MACE-MPA-0 (machine-learned potential) gives rhombohedral NiZrO3 (space group R-3) (+1.5% biaxial strain in the (10-10) plane, other dimensions held) (remark: without LO-TO splitting) a highest Γ-point phonon frequency of 602 cm⁻¹.

PET-OMAD-S (machine-learned potential) predicts that tetragonal ordered Mg0.2Cd0.8S (space group I-4m2) has a volume of 24.3 Å³ per atom.

optB86b-vdW gives rhombohedral Ti2GaN (space group R-3m) (at 20 GPa) a volume of 11.7 Å³ per atom.

PET-OMAD-S (machine-learned potential) gives orthorhombic ordered Sn0.5Ge0.5O2 (space group Cmmm) (remark: without LO-TO splitting) a highest Γ-point phonon frequency of 767 cm⁻¹.

PET-MAD-S 1.6 (machine-learned potential) gives HgZn5S5Se (space group P3m1) a formation enthalpy of -0.84 eV atom⁻¹.

GGA-PBEsol predicts that tetragonal CaLaS2 (space group P4/mmm) has a frequency of the lowest Γ-point optical mode (negative values denote imaginary frequencies) of 110.1 cm⁻¹, a phonon-limited basal-plane resistivity at room temperature of 12.97 μΩ-cm, a ρph(300 K) along c of 14.54 μΩ-cm, a total EPC strength λ of 0.203 and an electronic MFP λe (T = 300 K) of 14.12 nm.

HSE gives NiCuAl (space group Cmcm) a frequency of the lowest Γ-point optical mode (negative values denote imaginary frequencies) of 77.78 cm⁻¹.

MS0 predicts that Nb2Ru (space group P-3m1) has a formation enthalpy of -0.30 eV atom⁻¹.

r2SCAN+rVV10 gives cubic IrNi3 (space group Pm-3m) a volume of 11.3 Å³ per atom.

LDA gives monoclinic calcium metaphosphate (space group C2/m) a frequency of the lowest Γ-point optical mode (negative values denote imaginary frequencies) of -404.1 cm⁻¹.

r²SCAN gives rhombohedral Ta2CoAl3 (space group R-3m) an electrical resistivity at 300 K of 39.9 μΩ-cm.

HSE gives monoclinic InGa3Al2P6 (space group Cm) a computed Eg^dir of 2.332 eV.

MACE-MPA-0 (machine-learned potential) predicts that rhombohedral CoCrO3 (space group R-3) (remark: without LO-TO splitting) has a highest Γ-point phonon frequency of 632 cm⁻¹.

GGA-PBEsol gives orthorhombic MnPt5 (space group Cmmm) a bulk modulus B0 of 257 GPa.

r²SCAN predicts that hexagonal InGaScP3 (space group P63mc) (on the lattice of InGaAlP3) has a mean nearest-neighbor separation of 2.397 Å and a mean distance between the scandium site and the 4 closest atoms of 2.475 Å.

r²SCAN gives trigonal Cr2O (space group P-3m1) (on the lattice of V2O) (remark: without LO-TO splitting) a highest Γ-point phonon frequency of 332 cm⁻¹.